First-principles data

Crystal & System & Functional & Remark & Result \\
\hline
amorphous InGaZnO$_4$ surface with OH at an areal density of 6.9 nm⁻² & F atom (bonded to In of the surface; F-surface In 2.09 Å) of reacted ClF3 (split into ClF2O (with O from the slab, on In) and F (on In)), adsorbate coverage of 0.86 per nm² & PBEsol ΔSCF on r²SCAN+rVV10 geometries & its lab check passed, but had no case like this; one small patch, and a learned potential made the glass; the surface is metastable, as it has a lower form; other products may be lower & core-level F 1s binding energy (from the vacuum level of the adsorbate-free surface, calibrated to one measured line) 687.77 eV \\
Ru(0001)-(2×2) with 0.25 ML of O in hcp sites & F atom (in C4F5; bonded to C, and to Ru of the surface) of reacted hexafluorobutadiene (split into F (on Ru) and C4F5 (on O and Ru)), adsorbate coverage of 0.99 per nm² & PBEsol ΔSCF on r²SCAN+rVV10 geometries & its lab check passed, but had no case like this; other products may be lower & core-level F 1s binding energy (from the Fermi level, calibrated to one measured line) 685.44 eV \\